In-Ga-Zn oxide (amorphous, 1:3:6 metal atomic ratio), O atom (neighbours Ga at 1.88 Å (which has 5 O), Zn at 1.88 Å (4 O), Zn at 1.92 Å (4 O); 3.15 Å from the defect) at interstitial H (charge -1; as H on metal; nearest metals Zn at 1.6 Å, Zn at 1.9 Å, Zn at 2.7 Å, Ga at 2.9 Å and Zn at 3.3 Å) by HSE06 on r2SCAN geometries (remark: such values missed their lab check; a learned potential made the glass; usually not the lowest form at this charge; includes a lasting rearrangement of the glass) -> ¹⁷O NMR quadrupolar coupling parameter C_Q 5.95 MHz, EFG asymmetry parameter η 0.11
RuAl (CsCl prototype), Σ5 (210)[001] symmetric tilt GB, Ti on Ru site, one impurity atom per 1.19 nm² by r²SCAN (remark: not checked against measurements) -> E_seg at the most stable segregation site, relative to a substitutional site in bulk RuAl (negative if bound) -1.92 eV
CH4* dissociation into CH3* and H* on Si-terminated NbSi2(10-12) with 3.9 preadsorbed Cl atoms per nm², surface cell area 1.53 nm² by RPBE//rev-vdW-DF2 -> ETS − EIS, with the adsorbed reactant as initial state 1.60 eV, reverse reaction barrier with respect to separately adsorbed products 1.61 eV, TS energy vs. gas-phase reactant 1.68 eV, ΔEa,app (covered − clean), with gas-phase reference states 0.24 eV
reaction Ni(iPr-amd)2* → Ni(CH3CH(CH2)NC(CH3)NCH(CH3)CH3)(iPr-amd)* + H* on Al/Ni-terminated NiAl(110) precovered with 8.5 H per nm², 1.64 nm² cell, iPr-amd: N,N'-diisopropylacetamidinate by rev-vdW-DF2 (remark: this method missed its lab check on clean surfaces' barriers; the barrier may be too low, as DFT didn't follow the whole path) -> ETS − EIS, with the adsorbed reactant as initial state 1.14 eV
Si(110), with one H on each top Si atom, etch step (*Si)(*SiH)2Si• + NF3(g) → (*Si)(*SiH)2SiF + NF2(g) (the dangling bond taking F from NF3), 1.25 nm² cell by HSE06-D3(BJ)//r2SCAN+rVV10 (remark: its k-points omit Γ, so the gap may be too wide) -> theoretical electronic gap of the starting thin slab model, counting surface states 1.57 eV, slab valence band maximum (VBM) including surface states, relative to vacuum, before reaction -5.28 eV, lowest unoccupied level of the slab relative to the vacuum level before reaction -3.71 eV, theoretical transition-state bandgap of the thin slab with surface states 1.42 eV, theoretical HOMO–LUMO gap of the thin slab after the step (including surface states, any gaseous product removed) 2.51 eV, vacuum-referenced energy of the slab's highest occupied state after reaction and desorption of any volatile product -5.69 eV
amorphous SiO2 with 4.1 OH/nm², reaction O-H* + O-Fe(iPr-amd)* → (O)2Fe* + HiPr-amd (later ligand exchange; following O-H* + Fe(iPr-amd)2 → O-Fe(iPr-amd)* + HiPr-amd; the grafted Fe is bonded to one O of the surface; iPr-amd = N,N'-diisopropylacetamidinato), 1.45 nm² surface cell by rev-vdW-DF2//r2SCAN+rVV10 (remark: not checked against measurements; one patch of a glass that a learned potential made) -> E_rxn to the isolated products, best site sampled 1.24 eV
bare β-Si3N4(10-10), recoil ejection of Si from the surface, PKA: Si with 4 Si–N bonds to the surface, depth from topmost atom: 0.55 Å, direction: outward normal, cell: 1.32 nm², temperature: 0 K by PBEsol on r2SCAN geometries (remark: not checked against measurements) -> energy to remove a neutral Si atom to infinity without relaxation 13.86 eV
amorphous InGaZnO4 with an OH coverage of 6.9 nm⁻², etch step *Zn + *OH + HF(g) + NH3(g) → *Zn-F + H2O(g) + NH3(g) (HF turning OH into H2O, with NH3 as the proton's relay, with its F going to Zn), 1.16 nm² surface cell by r2SCAN+rVV10 (remark: not checked against measurements; a higher saddle may lie on the way; one patch of a glass that a learned potential made; the product is barely a minimum; the saddle covers only a later part of the step; the saddle covers only part of the step; the surface is metastable, as it has a lower form) -> reverse activation energy from the adsorbed products 0.00 eV
Al solute at the Σ9 (114)[1-10] STGB in bcc W, W-site substitution, solute areal density 4.69 nm⁻² by PBEsol + SOC + Landauer transport (remark: the same calculation in r2SCAN missed its lab check on pure metals' clean boundaries; may not be converged) -> RA_doped − RA_clean 0.54 fΩ m², AR 2.14 fΩ m², average electron reflection coefficient 63.4 %, specific Landauer conductance (per unit area) 0.2958 ×10¹⁵ S/m²
antiferrodistortive SrTiO3, iridium-on-titanium substitution (Ir_Ti), charge +2, spin 3/2, about C1 symmetry, nucleus: Ir with 6 O at 1.89 to 1.92 Å, part of the defect and with the most spin by DD-PBE0 on HSE06 geometries (remark: transition-metal guests' couplings missed their lab check; much of the isotropic part may be the PAW potential's error; the PAW potential made test molecules' isotropic parts too large; some of the distortion may be the host's own; the orbital term is left out, and may be large; the isotropic part lacks core polarization) -> isotropic ¹⁹³Ir hyperfine coupling a -71.3 MHz
reaction Zr(CH3CH(CH2)CH3)Cp2Cl* → Zr(CH3C(CH2)CH3)Cp2Cl* + H* on Al-terminated D023-ZrAl3(110) by rev-vdW-DF2 -> d(C–H) at the transition state for the bond being cleaved 1.95 Å, absolute value of the transition-state imaginary frequency, frozen slab 248 cm⁻¹, Bader charge on the adsorbate in the transition state (net) -0.77 e, E_ZPE(TS) − E_ZPE(IS) -0.18 eV
dissociation of adsorbed SiF into adsorbed F and Si on Rh(100) by harmonic transition-state theory on r2SCAN+rVV10//rev-vdW-DF2 (remark: the same calculation in rev-vdW-DF2 missed its lab check on barriers) -> lg(k_fwd/s⁻¹) at 200 °C -10.7, lg(k_fwd/s⁻¹) at 300 °C -6.5, lg(k_fwd/s⁻¹) at 400 °C -3.6, log10(k_rev/s⁻¹) at 300 °C, per site at unit coverages 5.6
ordered inverse spinel Zn2SnO4 (P4122, #91), aluminum-on-tin substitution (Al_Sn) by r2SCAN with HSE06 band edges (remark: may be too deep; the carriers may be the host's own; a charge may not be stable; the host's gap may be too narrow; the carriers probably lie mostly on the host's atoms; this method missed its lab check) -> (0/+) level relative to the valence band maximum 0.53 eV, donor ionization energy (0/+) 2.74 eV
alpha-quartz GeO2 (P3121, #152), nitrogen–yttrium defect pair (N_O–Y_Ge), charge 0, spin 1, about C1 symmetry, nucleus: Ge with 3 O at 1.74 Å and 1 N at 1.87 Å, 1.87 Å from the atom with the most spin by PBEsol on HSE06 geometries (remark: the isotropic part lacks core polarization) -> isotropic component of the germanium-73 hyperfine tensor 22.9 MHz, b(⁷³Ge) (hyperfine tensor with A∥ = a + 2b) 0.55 MHz
amorphous In-Ga-Zn oxide (In:Ga:Zn = 3:2:1), O atom (bonded to 1 In and 2 Ga; 3.32 Å from the defect) at interstitial H (charge +1; as a hydroxyl; nearest metals Ga at 2.3 Å, Zn at 2.5 Å, Ga at 2.7 Å, In at 2.7 Å and Ga at 3.0 Å) by HSE06 on r2SCAN geometries (remark: such values missed their lab check; a learned potential made the glass) -> ¹⁷O NMR quadrupolar coupling parameter C_Q 5.33 MHz
BAs (F-43m) with 3.12% of the As atoms replaced by Si (1.1×10²¹ cm⁻³), neutral dopants in a periodic supercell, undoped r2SCAN lattice parameters, without SOC by TASK on r2SCAN geometries (remark: not checked against measurements) -> EV − EF 0.427 eV, height of the conduction-band minimum (CBM) above the Fermi energy 1.945 eV
the reaction IrH(PF3)4* → Ir(PF3)4* + H* on Ir(111) precovered with 3.7 N per nm², 1.61 nm² cell by RPBE//rev-vdW-DF2 (remark: an adsorbed state may be short-lived; the barrier may be too low, as DFT didn't follow the whole path; the reactant is unbound in this method, so this means little) -> ETS − EIS, with the adsorbed reactant as initial state 1.21 eV
wurtzite GaN (P63mc, #186), zinc–vacancy defect pair (Zn_Ga–V_N), most stable geometry for each charge state by r²SCAN (remark: not checked against measurements) -> relaxation volume ΔV_rel of the +2 charge state, Fermi energy at the valence band edge 10.8 Å³, relaxation volume for q = +2, EF at the CBM 22.2 Å³, sensitivity of the defect formation energy to biaxial tensile strain in the (001) plane, charge state +2, electron chemical potential at the VBM -263 meV/%, strain derivative of the defect formation energy for uniaxial stress along [100] (tensile strain positive), charge state +2, EF at the VBM, minimum over defect orientations -100 meV/%, upper limit over orientations of the formation energy vs. tensile strain slope, uniaxial stress along [100], charge +2, Fermi energy at the valence band edge -83 meV/%
bixbyite In2O3 (Ia-3, #206), gallium–vacancy defect pair (Ga_In–V_In), most stable geometry for each charge state by HSE06 (remark: an unsure charge correction; not checked against measurements) -> relaxation volume ΔV_rel of the -3 charge state, Fermi energy at the valence band edge 1.7 Å³, relaxation volume for q = -3, EF at the CBM -16.1 Å³
one Nb atom on free-standing monolayer 1H-WSe2 with two neighbouring Se vacancies in the upper face by RPBE on r2SCAN+rVV10 geometries (remark: the same calculation in r2SCAN+rVV10 missed its lab check) -> adsorption energy at the most stable site, relative to the isolated atom (positive = bound) 5.31 eV, energy of the lowest-energy site referenced to the adatom on the pristine sheet -4.09 eV
wurtzite-type AlN with magnesium substituted on 8.33% and silicon on 8.33% of the cation sites, (0001) film, equibiaxial strain +1%, one SQS realization (Al40Mg4Si4N48), lowest unconstrained path found for polarization switching in 48 f.u. by HSE06 on r2SCAN+rVV10 geometries (remark: not checked against measurements) -> ferroelectric switching energy barrier 80.5 meV per formula unit
gas-phase dissociative electron attachment e⁻ + TeH(hmds) → Te(hmds) + H⁻, hmds: bis(trimethylsilyl)amido by B2GP-PLYP-D3(BJ)//ωB97X-D3(BJ) (remark: not checked against measurements) -> thermochemical threshold at 0 K 1.96 eV
baddeleyite (ZrO2), iridium-on-zirconium substitution (Ir_Zr), charge +3, spin 2, about C1 symmetry, nucleus: Ir with 6 O at 1.86 to 2.00 Å, part of the defect and with the most spin by r2SCAN on HSE06 geometries -> ∫(ρ↑ − ρ↓) dV over the atom's Voronoi cell 1.525 electrons
HfSiO4 (I41/amd), N on O's site next to Si on Hf's site, charge +1, atom: O with 1 N at 1.52 Å, 1 Si at 1.70 Å and 1 Hf at 2.29 Å, 1.5 Å from the defect by PBEsol ΔSCF on r2SCAN geometries (remark: such values missed their lab check) -> O 1s binding energy shift with respect to the pristine bulk 2.17 eV